DFT results

V_O defect in the interface region of a-HfO₂ on a-SiO₂, 2.7 Å into the amorphous HfO2 from interface 1, total charge 0, reaction: the O vacancy + H2 → 2 H on its cations
functional: HSE06
remark: one path at one site in one model; an end point may not be fully relaxed; more than one step, with one saddle converged; not checked against measurements
forward barrier: 0.20 eV

a 5-atom Ir cluster on hydroxylated α-Al2O3(0001), with 15.3 bridging OH per nm², unreacted with the surface
functional: rev-vdW-DF2
remark: the same calculation in r2SCAN+rVV10 missed its lab check; the flat form isn't level
energy of the heaped or upright form less the flat-lying form: -1.21 eV

aqueous cleavage of the Si-Si bond of Si(AsH2)(SiH3)(OH)-SiH3 (a cluster model of silicon with arsenic) by HF, 3 additional explicit water molecules, 1 M etchant, associative mechanism
functional: LC-ωPBE-D3(BJ)/SMD//B3LYP-D4
remark: this method missed its lab check; the change with temperature is unreliable
log10 of the Eyring rate per bond in s⁻¹ (80 °C, 1 mol/L of etchant): -5.2

H₂O(a) → OH(a) + H(a) on Si-terminated t-MoSi₂(112) predosed to a coverage of 12.1 O atoms/nm², 1.24 nm² surface supercell
functional: rev-vdW-DF2
remark: this method missed its lab check on clean surfaces' barriers; the surface itself rearranges; the layer has a lower arrangement that the search missed; may include a further rebuilding of the surface
activation barrier from the adsorbed reactant: 0.73 eV